DFT results

Calculations on the (11-20) surface of GaInPSb (space group R3m, #160) (t<sub>film</sub> = 6.4 Å) with PBE (remark: doubtful: it includes the strain energy of another functional's geometry) yield a surface energy σ of 0.51 J m-2.
Calculations on a neutral Fe-on-Si antisite in FeCo2Si (space group Fm-3m) (32-atom cell) with PBEsol yield a mean radial displacement of the defect's first coordination shell (positive outward) of 0.056 angstrom and a largest displacement of a host atom of 0.061 angstrom.
Calculations on the (11-20) surface of GaAlB<sub>2</sub>N<sub>4</sub> (space group P3m1, #156) (t<sub>film</sub> = 7.2 Å) with PBE yield an ionization potential of 5.07 eV.
With HSE06@PBE, we obtain for a (0001) film of Si<sub>3</sub>N<sub>4</sub> (thickness ≈ 7 Å, Sb substituted for the outermost N) a calculated band gap of 2.35 eV.
With HSE06@PBE, we obtain for the (11-20) surface of Cd3SeTe2 (space group P3m1) (4.6 Å film) an electron affinity of 3.41 eV.
With PBE, we obtain for Li<sub>Cu</sub> in fcc Cu (substitution level 1/27) (remark: doubtful: it includes the strain energy of another functional's geometry) a substitutional energy of -0.17 eV.
With PBEsol, we obtain for β-SnF2 (space group P212121) a calculated lowest direct bandgap of 3.675 eV.
With PBEsol, we obtain for Sn<sub>Si</sub> in orthorhombic PtSi (doped with 12.5% tin) a N(E) within ~0.4 eV of E<sub>F</sub> of 0.246 states/eV per atom.